Computed values

Compound	Space group	Functional	Remark	Result	measured
P21/c XeF4(100) on P63/mmc BN(0001)	-	r²SCAN+rVV10	-	work of separation W_sep 0.198 J/m²; shortest interatomic distance across the interface 2.81 Å; dipole-induced potential shift at the interface 0.149 eV	-
monoclinic Ti5Te8	C2/m	r2SCAN meta-GGA	-	bulk modulus B0 47 GPa	-
I222 Ag2BaSnS4(001) on I41/a CaMoO4(112)	-	r²SCAN+rVV10	-	work of separation W_sep 0.765 J/m²; shortest interatomic distance across the interface 2.73 Å; dipole-induced potential shift at the interface 0.344 eV	-
monoclinic Y2ZrN3	C2/m	r2SCAN meta-GGA	-	rigidity modulus 147 GPa; elastic modulus 354 GPa	-
amorphous AlYO3 on 4H-SiC	-	dielectric-dependent PBE0	a learned potential made the glass	theoretical dielectric film band gap (Eg) 6.42 eV	-
cubic LaS(100) on orthorhombic Nb2C(100)	-	r²SCAN+rVV10	-	work of separation W_sep 2.09 J/m²; shortest interatomic distance across the interface 2.45 Å; ΔΦ (LaS relative to Nb2C) -1.51 eV	-
α-Ga(100) on top of orthorhombic InSbS3(001)	-	r²SCAN+rVV10 with HSE06 band edges	this method failed a lab check: a barrier's change between two metals on one substrate	barrier height ΦBn 0.0221 eV; barrier height ΦBp 2.13 eV	-
Si0.75Ge0.125Sn0.125/SiGe (Ge fraction 0.25) heterojunction grown on Si0.65625Ge0.34375(001)	-	HSE06+SOC	-	conduction band offset ΔEc (positive if lower in Si0.75Ge0.125Sn0.125) -0.0177 eV; valence band offset ΔEv (positive if lower in Si0.75Ge0.25) 0.291 eV; theoretical band gap Eg of Si0.75Ge0.125Sn0.125 0.693 eV; theoretical band gap Eg of Si0.75Ge0.25 0.967 eV	-
hexagonal Mo2GaC(0001) on hexagonal K3As(0001)	-	r²SCAN+rVV10	-	shortest interatomic distance across the interface 2.46 Å; dipole-induced potential shift at the interface 2.74 eV	-
film of rhombohedral AgScO2(01-12) on hexagonal CdSe(11-20)	-	r²SCAN+rVV10 with HSE06 band edges	-	valence band offset ΔEv (positive if lower in CdSe) -0.353 eV; conduction band offset ΔEc (positive if lower in CdSe) 1.71 eV	-
film of monoclinic Zn2V2O7(021) on cubic La2Hf2O7(110)	-	r²SCAN+rVV10 with HSE06 band edges	-	valence band offset ΔEv (positive if lower in La2Hf2O7) -0.928 eV; conduction band offset ΔEc (positive if lower in La2Hf2O7) -3.38 eV	-
Fm-3m Rh(111) on R-3 MnTiO3(0001)	-	r²SCAN+rVV10 with HSE06 band edges	this method failed a lab check: a barrier's change between two metals on one substrate	barrier height ΦBn 1.52 eV; barrier height ΦBp 1.83 eV	-
CsCl-type CaO	-	HSE06 hybrid DFT	-	theoretical bandgap energy 4.48 eV	CaO (NaCl type, Fm-3m): band gap 7.0 eV (approximate value)
orthorhombic MnNi2	Immm	r2SCAN meta-GGA	-	theoretical bandgap energy 0.00 eV	-
cubic CsPbBr3(110) on hexagonal Al5C3N(0001)	-	r²SCAN+rVV10	-	work of separation W_sep 0.274 J/m²; shortest interatomic distance across the interface 2.65 Å; dipole-induced potential shift at the interface 0.0989 eV	-
Sr4OS3	Pmn21	r2SCAN meta-GGA	-	ρ 3.18 g cm⁻³; energy relative to competing phases 200 meV atom⁻¹; cohesive energy Ec 4.74 eV atom⁻¹	-